Calculated properties

We ran rev-vdW-DF2 on CF adsorbed on Ru(0001) precovered with 1 ML H in fcc hollows (coverage 0.99 per nm², intact) (remark: at best metastable, as a reacted form is lower in r2SCAN+rVV10; a bond of the surface opens) and found that its shortest bond from adsorbate C to surface Ru is 2.01 Å.